Q: What does r²SCAN+U give for Na$_{3}$LiFe$_{4}$O$_{8}$ (P4$_{3}$32)?
A: The V/N is 10.2 Å³ per atom.